compound  space group  case  functional  remark  result  experiment
GaB3Sb2As2  Cm  +2% uniaxial strain along [010]  SOGGA  -  computed band gap E_g 0.00 eV  -
Br1 F1 Rb1  I4/mmm  -  r2SCAN  -  average electron effective mass 1.25 m0  -
Ga1 Ge1 Mn1  P4/nmm  -  AM05  -  density of states within about 0.2 eV of the Fermi energy 0.721 states/eV per atom; degree of spin polarisation around E_F -57.64 %; largest local magnetic moment (spin contribution) 1.712 μ_B  ordered moment = 1.66 μB (Cu2Sb type, for Mn, M(I) site)
Mg1 N1 Sr3  Pm-3m  -  PBEsol  without LO-TO splitting  ω_max(Γ) 184 cm-1  -
Ti3Li  P4/mmm  -  MACE-MPA-0 (machine-learned potential)  -  atomic volume 17.6 Å³/atom  -
Al1 Ga1 N2  P3m1  -  SCAN  doubtful: it includes the strain energy of another functional's geometry  ΔH_f -1.09 eV per atom  -
As8 Ge7 Se8 Sn1  P2  -  PET-OMat-S+D3(BJ) (machine-learned potential)  -  bulk modulus K 26 GPa  -
InVO4  Cmcm  -  BLYP  -  lowest optical phonon frequency at Γ (imaginary shown as negative) 100.5 cm-1  -
Ge1 Si7  P-4m2  -  HSE06  -  computed band gap E_g 1.13 eV  -
Li4 Ra1 Sb2  R-3m  (0001) biaxial strain, ε = +0.5%  PBEsol  -  lowest optical phonon frequency at Γ (imaginary shown as negative) 58.91 cm-1  -
Cd1 Ge1 Li2 Se2 Te2  Fmm2  (010) biaxial strain, ε = +2%  PBEsol  without LO-TO splitting  ω_max(Γ) 358 cm-1  -
Au1 Mg3 Pt2  P4/mmm  (110) biaxial strain, ε = -0.75%  AM05  -  density of states within about 0.2 eV of the Fermi energy 0.240 states/eV per atom; E_strain 1.114 meV/atom; half-trace of the in-plane stress tensor (compression negative) -1.447 GPa  -
V3TiC2Ge2  P3m1  -  PET-OMat-S (machine-learned potential)  -  elastic constant C44 139.0 GPa; VRH Poisson's ratio 0.239; isotropic aggregate V_P 7.125 km s⁻¹; polycrystalline transverse sound velocity 4.171 km s⁻¹; Debye temperature from elastic wave velocities 597.6 K  -
BaCaTiSnO6  F-43m  -  rigid-ion Morse (force field)  -  atomic volume 12.8 Å³/atom  -
MnCrB2  Amm2  on the lattice of WCrB2  PBEsol  -  lowest optical phonon frequency at Γ (imaginary shown as negative) 214.1 cm-1  -
TiAgInSn  Pmmm  on the lattice of ZrAgInSn  r2SCAN  -  intrinsic resistivity at 300 K 29.1 μΩ-cm  -
SnSi7  R3  +1.5% biaxial strain in the (0001) plane  r2SCAN  -  relative change in the (0001) interplanar spacing -1.078 %  -
I3 K1 Rb1 Tl1  C2/c  -  PBEsol  -  bulk modulus K 13 GPa  -
Hf1 S6 Ti1 Zr1  Cm  -  rVV10  -  hole effective mass m_h* harmonically averaged over directions 0.647 m0  -
N1 P5 Rb2  Fmmm  -  PBEsol  doubtful  average electron effective mass 0.55 m0  -
H1 Na1 O4 Se1  I-4  -  HSE06  -  computed minimum direct band gap 5.375 eV  -
SrPtSb-type BaPtAs  -  -  r²SCAN+D3(BJ)  -  atomic volume 25.6 Å³/atom  -
TiVN  P4/nmm  -  HSE06  -  computed band gap E_g 0.00 eV  -
Ag2 Cu1 Mo2  I4mm  under 8 GPa pressure  r2SCAN  without LO-TO splitting  ω_max(Γ) 245 cm-1  -